Task: estimate the HSE06-D3(BJ)//r²SCAN+rVV10 result for the etch step (*Si)GeH2F + HCl(g) → *SiH + GeH2ClF(g) (HCl breaking the last Ge-Si back bond) on Si(111), with one H on each top Si atom (1.15 nm² cell) (remark: r2SCAN+rVV10 missed its lab check on barriers).
Answer: activation energy from the adsorbed state 1.63 eV, barrier height relative to the separated reactants 1.29 eV and backward activation energy E_a,b (adsorbed products as reference) 1.65 eV

Task: estimate the CCSD(T)//ωB97X-D3(BJ) result for the gas-phase ion-pair formation e⁻ + SiMe2(CF3) → SiMe(CF3)⁻ + CH3⁺ + e⁻ (remark: not checked against measurements).
Answer: thermochemical reaction threshold ΔE(0 K) 11.10 eV

Task: estimate the ωB97M-V//r²SCAN+rVV10 result for the reaction O-H* + HfCp(NMe2)3 → O-Hf(C5H5)(NMe2)2* + HNMe2 (HfCp(NMe2)3 = (cyclopentadienyl)tris(dimethylamido)hafnium) at a full inhibitor layer of 2,2,6,6-tetramethyl-3,5-heptanedione (enol) (bound by Hthd + OH* → C11H19O2* + H2O; 1.4 per nm²), less one molecule per cell, on amorphous SiO2 with 4.1 OH/nm² (1.45 nm² supercell) (remark: not checked against measurements; one patch of a glass that a learned potential made; the slab has a lower form).
Answer: adsorbed-product state energy with respect to the isolated reactants -2.04 eV and net reaction energy with reactants and products at infinite separation -1.72 eV

Task: estimate the r²SCAN on r²SCAN+rVV10 geometries result for an O atom (bonded to C, and to Ru of the surface) of intact adsorbed EtCOOH on bare Ru(0001) (coverage 0.99 per nm²).
Answer: net Bader charge of the oxygen atom in the ground state -1.20 e, atoms-in-molecules (AIM) charge on O with the core vacancy present and its charge counted -0.75 e and extra electrons in the adsorbate's Bader volumes with the core hole relative to the ground state (overestimate of charge transfer) 0.56

Task: estimate the RPBE//rev-vdW-DF2 result for SiF* + H* → HF* + Si* on CoSi (100), mixed Co–Si terminated surface.
Answer: energy barrier measured from the isolated adsorbed reactants 1.54 eV

Task: estimate the r²SCAN+rVV10 result for one Ar atom in Al2O3 (amorphous) (remark: not checked against measurements; a learned potential made the glass; in some cells the gas only turns or shifts at the saddle, or a lower path may be missing).
Answer: energy barrier for permeation from the gas phase to the highest saddle point on the most favourable path through the glass, median across 5 simulation cells 4.88 eV and ZPE-corrected E_a for permeation (energy maximum on the lowest-barrier route through the amorphous solid, relative to the free gaseous permeant, median of 5 cells) 4.92 eV

Q: What does RPBE + Boltzmann transport with electron-phonon scattering give for cubic Ba (space group Im-3m) (remark: the structure isn't fully relaxed)?
A: The ρ_ph(295 K) is 28.6 μΩ-cm and the electron mean free path at 295 K, ρλ/ρ_ph is 10.1 nm.

Task: estimate the r²SCAN result for a cadmium-on-tantalum substitution in theta-TaN (remark: not checked against measurements).
Answer: minimum principal component of the elastic dipole tensor (positive = expansive) 2.6 eV, median of the three elastic dipole tensor eigenvalues (positive when the crystal tends to expand) 10.8 eV and elastic dipole tensor, max. principal value (> 0 for expansion) 10.8 eV